Simulation summary

α-cristobalite SiO2(101) with an F coverage of 4.9 nm⁻², ligand transfer F* + HCl → Cl* + HF, which hands Cl to a top Si atom (originally bonded to 3 O and 1 F), 1.63 nm² supercell; RPBE//r2SCAN+rVV10 (remark: r2SCAN+rVV10 missed its lab check on barriers); Ea from the adsorbed state 1.82 eV; apparent activation barrier relative to the separated reactants 1.89 eV; reverse barrier height referenced to the adsorbed products 1.34 eV; overall barrier height with desorption, max(Ej − Ei) for state j after state i 1.89 eV
otherwise H-passivated Si(001)-2×1 surface with rebonded SB steps, reaction Cl* + H* → HCl(g) (recombinative desorption) at the two atoms of the upper terrace's last dimer (Si-Cl and Si-H), 4.73 nm² supercell; HSE06-D3(BJ)//r2SCAN+rVV10 with a CCSD(T) cluster correction (remark: r2SCAN+rVV10 missed its lab check on barriers; a bare dimer is flat rather than buckled in some state); ΔE‡ 2.75 eV; Eb,rev referenced to the adsorbed products 0.08 eV
clean anatase TiO2(101) surface, reaction MoO2Cl2 → MoO2Cl* + Cl* (dissociative adsorption), 1.16 nm² supercell; RPBE//r2SCAN+rVV10 (remark: r2SCAN+rVV10 missed its lab check on barriers; a lower path may exist); Ea from the adsorbed state 0.19 eV; relative energy of the transition state (zero = separated reactants) 0.38 eV; ΔE‡_rev 0.43 eV; energetic span of the reaction path (largest rise from any state to a later one) 0.38 eV
Mo(110) + 0.9 Br nm⁻² (terrace), etch step *MoBr2 + *Br → MoBr3(g) (the Mo is an adatom, and takes Br from the terrace), 1.12 nm² supercell; rev-vdW-DF2//r2SCAN+rVV10 (remark: not checked against measurements; a higher saddle may lie on the way; other bonds change too; the saddle may be that of another motion); kinetic barrier 0.67 eV; reverse barrier height referenced to the adsorbed products 0.12 eV
otherwise clean Si(001)-2×1 with rebonded SB steps, reaction H* + H* → H2(g) (recombinative desorption) at the two atoms of the upper terrace's last dimer (Si-H and Ge-H), 4.73 nm² cell; RPBE//r2SCAN+rVV10 (remark: r2SCAN+rVV10 missed its lab check on barriers; the steps were kept buckled, though a level form with spins is lower in some methods); ΔE‡ 1.97 eV
chlorinated (-111) facet of m-HfO2 carrying 9.2 Cl per square nanometre, ligand transfer Cl* + Al(CH3)3 → CH3* + AlCl(CH3)2, which hands CH3 to a top Hf atom (originally bonded to 4 O and 3 Cl), 1.31 nm² supercell; HSE06-D3(BJ)//r2SCAN+rVV10 (remark: r2SCAN+rVV10 missed its lab check on barriers; a lower path may exist; includes the strain of a crowded layer); Ea from the adsorbed state 1.29 eV; apparent activation barrier relative to the separated reactants 0.55 eV; overall barrier height with desorption, max(Ej − Ei) for state j after state i 1.29 eV
clean TiN(100), reaction MoO2Cl2 → MoO2Cl2* (between the inhibitors) at a full inhibitor layer of aniline (bound by aniline → C6H6N* + ½ H2; 4.5 per nm²), surface cell area 1.78 nm²; rev-vdW-DF2//r2SCAN+rVV10 (remark: not checked against measurements; its electronic state is in doubt; the top may be a constrained point on the way into the layer); activation barrier relative to the adsorbed state 1.31 eV
LiF(100) slab, ligand transfer F* + HCl → Cl* + HF, which hands Cl to a top Li atom (originally bonded to 5 F), 1.18 nm² supercell; RPBE//r2SCAN+rVV10 (remark: r2SCAN+rVV10 missed its lab check on barriers; a lower path may exist); Ea from the adsorbed state 0.68 eV; apparent activation barrier relative to the separated reactants 0.63 eV; reverse barrier height referenced to the adsorbed products 0.38 eV